Computed values

Crystal; System; Functional; Remark; Defect formation energy with EF fixed at the electrode's Fermi level and bulk dhcp La and hcp Hf as reservoirs [eV]
La on Hf's site in a stack of amorphous HfO2 between TiN(001) electrodes with 5.2 more O per nm²; 9.5 Å from the electrode's outer plane at interface 2, in the amorphous HfO2, at a site bonded to 7 O, 8.6×10¹³ per cm²; LAK; "one site in one model; includes a wider rearrangement of the stack; not checked against measurements"; 0.87